Compound, Symmetry, Case, Method, Remark, Result, observed
BiITe on ZrNCl, -, -, HSE06 with a spin-orbit shift, -, calculated energy gap of ZrNCl 2.881 eV; calculated energy gap of BiITe 0.974 eV, -
CoBa2N2, #139, -, r2SCAN shifted to the HSE06 gap, -, "refractive index in the long-wavelength limit 2.52; optical permittivity ε_opt 6.36; index of refraction at 589 nm 2.97; birefringence in the long-wavelength limit 0.264; birefringence (λ = 589 nm) 0.360; E_onset (direct absorption, α = 1/μm) 2.15 eV", -
Fe2RhPt3, Cmmm, -, r2SCAN + SOC, -, orbital moment per Fe atom (M ∥ c) 0.074 μB; orbital moment per Rh atom (M ∥ c) 0.057 μB; Fe orbital moment for magnetization along the b axis 0.070 μB; Rh orbital moment for magnetization along the b axis 0.043 μB, -
chalcopyrite SnBeP2, -, "Sn_i center, in the growth regime where the defect forms most readily", r2SCAN with HSE06 band edges, further charges may be stable, formation energy (EF = Eg/2) 4.40 eV, -
Ga8AuPd2, #12, Au-197 Moessbauer spectrometry, DFT-r2SCAN, -, electric quadrupole splitting at the gold nucleus -1.33 mm/s; principal EFG component Vzz at the Au site -12.4 ×10²¹ V/m²; EFG asymmetry parameter η at the Au site 0.25, -
GaCuSeS, #24, -, GW (G0W0@r2SCAN), -, calculated band-gap energy 1.75 eV, "GaCuSeS (I-42d): optical gap = 1.92 eV (temperature not clearly stated, probably 77 K, absorption)"
IrYB, #187, -, DFT-r2SCAN, -, principal EFG component Vzz at the Ir site -7.79 ×10²¹ V/m²; EFG asymmetry parameter η at the Ir site 0.00; absolute value of the nuclear quadrupole coupling constant of iridium 154 MHz; highest zero-field quadrupole resonance frequency of the Ir nuclei 76.8 MHz, -
TiRuIrIn, F-43m, holes, HSE06 + SOC, -, S at carrier concentration 1e+18 cm⁻³ and T = 600 K 77 uV/K; S at carrier concentration 1e+19 cm⁻³ and T = 600 K 153 uV/K; S at carrier concentration 1e+20 cm⁻³ and T = 600 K 129 uV/K, -
Sn2Sr5Sb, #140, -, DFT-r2SCAN, -, number of 5s electrons per tin atom in filled states 1.7; normalized first moment of the occupied Sn 5s projected density of states about the VBM -6.88 eV; number of 5p electrons per tin atom in filled states 4.1; normalized first moment of the occupied Sn 5p projected density of states about the VBM -1.40 eV; number of 5s electrons per antimony atom in filled states 1.8; normalized first moment of the occupied Sb 5s projected density of states about the VBM -8.87 eV, -
Y2AuGa3, Fmmm, -, DFT-r2SCAN, -, principal EFG component Vzz at the Au site 35.4 ×10²¹ V/m²; EFG asymmetry parameter η at the Au site 0.04; absolute value of the nuclear quadrupole coupling constant of gold 469 MHz; highest zero-field quadrupole resonance frequency of the Au nuclei 234 MHz, -
interface between YIn3 and CdZnTe2(001), -, -, r2SCAN with HSE06 band edges, this method failed its lab check, n-type Schottky barrier 0.00 eV; p-type Schottky barrier 1.48 eV, -
Pt2Pd3Rh2, #12, -, DFT-r2SCAN, -, principal EFG component Vzz at the Pt site -1.40 ×10²¹ V/m²; EFG asymmetry parameter η at the Pt site 0.22, -
In2TeSe, #187, p-type conduction, HSE06 + SOC, -, maximum PF/τ at 900 K 15 ×10¹⁰ W/(m K² s), -
GaAg2BO4, #82, O_i center, DFT-HSE06, further charges may be stable, acceptor ionization energy (0/−) 1.12 eV; trap depth Ec − Et (0/−) 0.95 eV, -
ZrO2, P42/nmc, "interstitial Fe, in the growth that favours it most", r2SCAN with HSE06 band edges, further charges may be stable, formation energy (EF = Eg/2) 2.18 eV, -
C10H16Eu2Mo4N2O22, #1, -, r2SCAN+U+rVV10, -, minimum hydrogen–oxygen bond distance d_min 0.97 Å; minimum hydrogen–carbon bond distance d_min 1.09 Å; minimum carbon–oxygen bond distance d_min 1.23 Å; minimum nitrogen–carbon bond distance d_min 1.48 Å; minimum molybdenum–oxygen bond distance d_min 1.70 Å; minimum europium–oxygen bond distance d_min 2.29 Å, -
LaCrC, P4/nmm, -, r2SCAN + SOC, -, MCA constant 0.064 MJ/m³; E_MAE 0.021 meV per magnetic atom, -
Ir3YB, #221, Ir-193 Moessbauer spectrometry, DFT-r2SCAN, -, electric quadrupole splitting at the iridium nucleus -1.48 mm/s; principal EFG component Vzz at the Ir site -9.61 ×10²¹ V/m²; EFG asymmetry parameter η at the Ir site 0.00, -
LaO, I-43m, -, r2SCAN+rVV10, -, minimum lanthanum–oxygen bond distance d_min 2.34 Å, -
Ca3SiN3F, #15, p-type conduction, r2SCAN + SOC, -, maximum PF/τ at room temperature 9.0 ×10¹⁰ W/(m K² s); maximum PF/τ at 600 K 12 ×10¹⁰ W/(m K² s); maximum PF/τ at 900 K 13 ×10¹⁰ W/(m K² s), -
Co2FeSe4, C2/m, -, r2SCAN + SOC, -, MCA constant 0.22 MJ/m³; E_MAE 0.17 meV per magnetic atom, -
Sn2Mg3Ba, #12, electron transport, HSE06 + SOC, -, S at carrier concentration 1e+21 cm⁻³ and T = 300 K -9 uV/K, -
anticotunnite caesium sulfide, -, p-type conduction, HSE06 + SOC, -, maximum PF/τ at 600 K 20 ×10¹⁰ W/(m K² s); maximum PF/τ at 900 K 21 ×10¹⁰ W/(m K² s), -
yttrium oxycarbonate, #63, -, DFT-r2SCAN, -, electron polaron mass 2.6 m0, -